DFT results

We ran PBEsol on r2SCAN geometries on Rh dissolved in VN (space group P-6m2) (Δμi ≤ 0 and vacancy E_f ≥ 0 as the only bounds on the rich limits, no limits from other compounds) (remark: the same calculation in r2SCAN missed its lab check) and found that its equilibrium activation energy for diffusion by the V vacancy mechanism, relative to its most stable site (V-rich limit) is 7.17 eV and its activation energy for V-vacancy-mediated diffusion at equilibrium under N-rich conditions, referenced to the most stable site is 4.42 eV.